Simulation summary

Within HSE06, BaSr2RuSb2O6 (P3m1, No. 156) (remark: doubtful: it includes the strain energy of another functional's geometry) is found to have a Ba3RuSb2O6–Sr3RuSb2O6 mixing energy (P-3m1 endmembers as reference) of 1.533 meV per atom.